Computed values

Formula, Space group, Method, Result, experiment
CrH₂IO₆, P1, r2SCAN, mean atomic volume 9.6 Å³/atom, -
lead bromide, R3̄m, vdW-DF-cx, ρ 5.75 g/cm^3; energy above the lowest-energy combination of other phases 31 meV per atom, PbBr2 (Pnma): density = 6.66 g/cm³
lutetium hydroxide, P6₃, r2SCAN+rVV10, heat of formation -2.09 eV/atom, -
AlCrF₆, R3̄, r2SCAN+U, ρ 3.58 g/cm^3; energy above the lowest-energy combination of other phases 6 meV per atom, -